According to r²SCAN, cubic Mg-Hf-In compound MgHf2In [Fm-3m] has an average DOS within approximately ±0.2 eV of the Fermi level of 0.704 states/eV per atom and a mean Fermi speed of 3.741 10⁵ m/s.
At the MS2 level, tetragonal Co-Pt-Al compound Co4PtAl5 [P4/mmm] shows an average DOS within approximately ±0.2 eV of the Fermi level of 0.254 states/eV per atom.
According to r²SCAN+rVV10, PtTe [R-3m] (+1.6% biaxial strain in the (0001) plane, other dimensions held) has an average DOS within approximately ±0.2 eV of the Fermi level of 0.446 states/eV per atom and a mean Fermi speed of 8.092 10⁵ m/s.
At the LDA level, hexagonal titanium tantalum nitride TiTa3N4 [P-6m2] shows an average DOS within approximately ±0.2 eV of the Fermi level of 0.457 states/eV per atom.
According to SOGGA, hexagonal Cu-Zn-Ga compound CuZn2Ga [P63/mmc] has an average DOS within approximately ±0.2 eV of the Fermi level of 0.281 states/eV per atom.
According to r²SCAN, tetragonal iron cobalt palladium nitride FeCo2PdN [P4/mmm] (under +3.38% shear between [110] and [001]) has an average DOS within approximately ±0.2 eV of the Fermi level of 0.571 states/eV per atom, a spin polarization near the Fermi level of -74.99 %, a max. atomic spin moment ms of 2.938 Bohr magnetons, an energy difference ΔE with respect to the unstrained lattice of 3.173 meV/atom and a shear stress σs of 2.713 GPa.
At the AM05 level, orthorhombic Ti-V-Sn compound Ti2VSn [Ama2] shows an average DOS within approximately ±0.2 eV of the Fermi level of 1.683 states/eV per atom.
According to PBEsol, tetragonal SrMo2Si2C [P4/mmm] has an average DOS within approximately ±0.2 eV of the Fermi level of 0.487 states/eV per atom, a Hill-averaged shear modulus GH of 103.3 GPa, an E_Hill of 253.7 GPa, an elastic stiffness constant C11 of 382.3 GPa, an elastic stiffness constant C12 of 79.00 GPa and an elastic stiffness constant C13 of 70.64 GPa.
According to WC, cubic V-Al-Ga compound V6AlGa [Pm-3] has an average DOS within approximately ±0.2 eV of the Fermi level of 1.856 states/eV per atom.
At the HISS level, trigonal Mo-Ru-Ni compound Mo2Ru3Ni [P3m1] (under +1.5% shear between [11-20] and [1-100]) shows an average DOS within approximately ±0.2 eV of the Fermi level of 0.718 states/eV per atom, an energy difference ΔE with respect to the unstrained lattice of 0.961 meV/atom and a shear stress σs of 1.496 GPa.
At the HISS level, orthorhombic V-Mo compound VMo5 [Cmmm] (remark: doubtful: the k-mesh, or the interpolation on it, may be too coarse) shows an average DOS within approximately ±0.2 eV of the Fermi level of 0.399 states/eV per atom.
At the HSE06 level, orthorhombic Ta-V-Ga compound TaVGa [Imma] (+1% biaxial (100) strain at constant perpendicular cell length) shows an average DOS within approximately ±0.2 eV of the Fermi level of 0.497 states/eV per atom, an energy difference ΔE with respect to the unstrained lattice of 4.466 meV/atom and an average in-plane stress (tensile positive) of 4.592 GPa.